Calculated properties

Au(001) on YF3(010) (β-YF3 structure) was studied in r2SCAN+rVV10 with HSE06 band edges, where its electron barrier equals 4.43 eV. the c-BN(001)–hafnium monosilicide interface was studied in DFT-r2SCAN, where its interface energy equals 2.49 J/m². Within r2SCAN with HSE06 band edges, the germanium(100)–lanthanum disilicide interface is found to have an electron barrier of 0.38 eV and a hole barrier of 0.27 eV. a hexagonal palladium silicide (11-21)/orthorhombic platinum silicide (011) stack was studied in r2SCAN+rVV10, where its work of separation equals 2.39 J/m², its shortest distance across equals 2.35 Å and its contact potential equals 0.07 eV. Within r2SCAN+rVV10, 1L α-In2Se3 (octahedral indium down) on a HfSiS electrode is found to have a unrelaxed work of separation of 0.328 J/m², a spacing of 3.05 Å, a work function of the contact of 4.715 eV and a change of vacuum level on adding the sheet of -0.793 eV. Within r2SCAN+rVV10 with HSE06 band edges, the sodium fluoride (001) (rock salt structure)–zirconium(0001) interface is found to have an electron barrier of 2.04 eV. Within r2SCAN with hybrid band edges, the gallium nitride/amorphous Sn0.8Ta0.2O2.1 interface (remark: a learned potential made the glass; this method failed a lab check: barrier for electrons) is found to have an electron barrier of -0.518 eV. Within r2SCAN with HSE06 band edges, the 6H-SiC(000-1)–Y5Ge3 interface (remark: this method failed its lab check) is found to have an electron barrier of 1.78 eV and a hole barrier of 1.13 eV. Within r2SCAN+rVV10 with HSE06 band edges, a monoclinic zinc pyrovanadate (021)/tetragonal Si3Ge(112) [diamond structure (110)] heterostructure is found to have a valence offset (film less substrate) of -3.15 eV and a conduction offset (film less substrate) of -0.53 eV. Se in place of As or P at the interface of In0.5Ga0.5As on InP(001) (1.43×10¹⁴ per cm²) was studied in DFT-r2SCAN, where its segregation energy (from the interior of InP) equals -0.06 eV, its segregation energy (from the interior of In0.5Ga0.5As) equals 0.00 eV and its partition energy (inside In0.5Ga0.5As less inside InP) equals -0.06 eV. the germanium(100)–ScIn3 interface was studied in r2SCAN with HSE06 band edges (remark: this method failed its lab check), where its electron barrier equals 0.18 eV and its hole barrier equals 0.48 eV. Tc3Al/amorphous alumina was studied in r2SCAN with HSE06 band edges (remark: a learned potential made the glass; doubtful), where its hole barrier equals 4.243 eV.